First-principles data

formula; case; method; remark; energy change on moving the solute from a substitutional site in bulk Mo to the segregation site [eV]
Re solute at the Σ9(114)[1-10] STGB in bcc Mo; Mo substitutional site, 1.3 Å off the boundary plane, 1 solute/0.84 nm²; r²SCAN; this method missed its lab check; -0.29